Simulation summary

Mo₂SeTe₃ (No. 8) by HISS -> calculated bandgap energy 1.2 eV